Simulation summary

Formula; Space group; System; Functional; Result
BiBa2ScO6; P4/mmm, no. 123; +1.5% (001) biaxial strain; DFT-PBEsol; "strain energy Es 5.534 meV atom⁻¹; mean in-plane stress (negative in compression) 4.101 GPa"
GaInSeTe; Cm, no. 8; -1.5% (100) biaxial strain; PET-OMAD-S+D3(BJ) (machine-learned potential); "strain energy Es 3.570 meV atom⁻¹; mean in-plane stress (negative in compression) -1.386 GPa"
copper iron tin sulphide (Cu2FeSnS4); Fmm2, no. 42; +4.5% (100) biaxial strain; PET-OMat-S (machine-learned potential); "strain energy Es 28.18 meV atom⁻¹; mean in-plane stress (negative in compression) 4.700 GPa"
carbon (C); -; 2D form, in-plane uniaxial ε = +2.25%, ⊥ shortest lattice translation; PET-MAD-S 1.6 (machine-learned potential); "strain energy Es 11.66 meV atom⁻¹; 2D uniaxial stress σ (positive in tension) 6.308 N/m"